1. Ti2PbBaO6 in P4mm, #99: PBEsol+U theoretical direct band gap 2.877 eV